First-principles data

When sulvanite Cu₃NbS₄ (on the lattice of Cu3VS4) is calculated with PBE, the lowest optical phonon at the zone centre (negative if imaginary) is 85.82 cm⁻¹, the mean electronic relative permittivity is 6.749, the long-wavelength refractive index (mean over directions) is 2.598 and the birefringence (extraordinary less ordinary index) is 0.000.
We ran PET-MAD-S 1.6 (machine-learned potential) on BGaAlP₃ (Imm2, no. 44) and found that its lowest optical phonon at the zone centre (negative if imaginary) is 121.8 cm⁻¹.
When TiTaAl₂ (Pmmm, no. 47) (at 6 GPa) is calculated with EAM (force field) (remark: doubtful: it relaxed to a cell whose proportions differ from the given one's by over 8%), the lowest optical phonon at the zone centre (negative if imaginary) is -63.64 cm⁻¹.
When Ga3Al2Sb2As3 (Imm2) is calculated with PET-MAD-S 1.6 (machine-learned potential), the lowest optical phonon at the zone centre (negative if imaginary) is 55.15 cm⁻¹.
We ran PBEsol on SnSi₃ (Fmm2, no. 42) (+1.8% shear strain between [100] and [001]) and found that its lowest optical phonon at the zone centre (negative if imaginary) is 88.67 cm⁻¹.
When Al₂TeSe (R3m, no. 160) (on the lattice of Ga2TeSe) is calculated with PBE+D3(BJ), the lowest optical phonon at the zone centre (negative if imaginary) is 56.05 cm⁻¹.
We ran SevenNet-0 (machine-learned potential) on LiAlPb2O6 (P4/mmm) and found that its lowest optical phonon at the zone centre (negative if imaginary) is -362.1 cm⁻¹.
When CsN₂ (I4/mmm, no. 139) (on the lattice of CsO2) is calculated with LDA, the lowest optical phonon at the zone centre (negative if imaginary) is 230.5 cm⁻¹.